Within LDA, Co₂IrSi₃ (P4/mmm) is found to have a computed energy band gap of 0.00 eV.
AgSeO4 (P-1) was studied in AM05, where its computed energy band gap equals 0.00 eV.
Within HSE06, AuIrS₂ (R3̄m) (-1% [0001] uniaxial strain) is found to have a computed energy band gap of 2.14 eV.
6H-plumbous iodide was studied in LDA, where its computed energy band gap equals 2.05 eV. When PbI2 (P-3m1) is measured, the band gap is 2.34 eV (298 K).